DFT results

At the ωB97X-D3(BJ) level, the reactant complex of the gas-phase ligand exchange RuH2Cl2 + AlH3 → RuH3Cl + AlH2Cl (triplet) shows an Al–Cl distance (bond formed in the reaction) of 3.95 angstrom and a Mayer bond order for the aluminum–chlorine bond established in the course of the reaction of 0.03.
According to ωB97X-D3(BJ), the SiHCl(CH₃)₂···Al(CH₃)₂Cl product complex formed by gas-phase ligand exchange between SiHCl₂CH₃ and Al(CH₃)₃ (singlet) has an Al–Cl distance (bond formed in the reaction) of 2.15 angstrom and a Mayer bond order for the aluminum–chlorine bond established in the course of the reaction of 1.00.